DFT results

## amorphous oxide of In and Ga in the atomic ratio 1:2, In atom (bonded to 5 O; 3.66 Å from the defect) at an O vacancy holding one H (charge -1; as H on metal; the missing O was bonded to 2 Ga; nearest metals Ga at 1.4 Å, Ga at 1.7 Å, Ga at 2.6 Å, In at 2.9 Å and In at 3.5 Å)
HSE06 on r²SCAN geometries results
remark: such values missed their lab check, which had only other elements; a learned potential made the glass; metals trap two of the electrons, and in HSE06 such forms are almost never as stable as charge +1
indium-115 quadrupolar coupling C_Q: -209 MHz

## amorphous oxide of In and Zn in the atomic ratio 1:2, In atom (bonded to 6 O; 2.64 Å from the defect) at interstitial H (charge +1; as a hydroxyl; nearest metals Zn at 2.3 Å, Zn at 2.5 Å, Zn at 2.5 Å, In at 2.6 Å and Zn at 2.7 Å)
DFT-r2SCAN results
remark: such values missed their lab check, which had only other elements; a learned potential made the glass
indium-115 quadrupolar coupling C_Q: -318 MHz
electric field gradient asymmetry parameter: 0.17

## am-In2O3, In atom (neighbours O at 2.11, 2.13, 2.15, 2.19, 2.20 and 2.20 Å; nearest metal In at 3.18 Å; 2.55 Å from the defect) at interstitial H (charge +1; as a hydroxyl; nearest metals In at 2.5 Å, In at 2.6 Å, In at 2.6 Å, In at 3.0 Å and In at 3.4 Å)
LAK on r²SCAN geometries results
remark: such values missed their lab check, which had only other elements; a learned potential made the glass
indium-115 quadrupolar coupling C_Q: 122 MHz
electric field gradient asymmetry parameter: 0.88

## amorphous oxide of In and Zn in the atomic ratio 1:1, In atom (bonded to 6 O at 2.07 to 2.39 Å), sample 7, generated by quenching, no defect introduced
DFT-r2SCAN results
remark: such values missed their lab check, which had only other elements; a learned potential made the glass
indium-115 quadrupolar coupling C_Q: 170 MHz
electric field gradient asymmetry parameter: 0.86

## amorphous oxide of In and Ga in the atomic ratio 3:1, In atom (bonded to 6 O; 2.82 Å from the defect) at interstitial H (charge +1; as a hydroxyl; nearest metals In at 2.4 Å, In at 2.4 Å, In at 2.8 Å, In at 2.9 Å and In at 2.9 Å)
DFT-r2SCAN results
remark: such values missed their lab check, which had only other elements; a learned potential made the glass
indium-115 quadrupolar coupling C_Q: 254 MHz
electric field gradient asymmetry parameter: 0.35

## amorphous In-Ga-Zn oxide (In:Ga:Zn = 3:1:2), In atom (bonded to 6 O; 3.97 Å from the defect) at interstitial H (charge -1; as H on metal; nearest metals In at 1.8 Å, Zn at 2.0 Å, Ga at 2.7 Å, In at 2.8 Å and Zn at 2.9 Å)
DFT-r2SCAN results
remark: such values missed their lab check, which had only other elements; a learned potential made the glass; usually not the lowest form at this charge; includes a lasting rearrangement of the glass
indium-115 quadrupolar coupling C_Q: 177 MHz
electric field gradient asymmetry parameter: 0.86

## amorphous 3:2:1 indium-gallium-zinc oxide, In atom (bonded to 5 O; to 6 O without the defect; 3.96 Å from the defect) at an O vacancy (charge 0; the missing O was bonded to 4 In; nearest metals In at 1.7 Å, In at 2.1 Å, In at 2.1 Å, In at 2.3 Å and Ga at 3.3 Å)
LAK on r²SCAN geometries results
remark: such values missed their lab check, which had only other elements; a learned potential made the glass
indium-115 quadrupolar coupling C_Q: 246 MHz

## amorphous InGaZnO4 (cooled at 3 K/ps), In atom (bonded to 5 O at 2.03 to 2.28 Å), defect-free, quenched sample 6
DFT-r2SCAN results
remark: such values missed their lab check, which had only other elements; a learned potential made the glass
indium-115 quadrupolar coupling C_Q: 59 MHz
electric field gradient asymmetry parameter: 0.54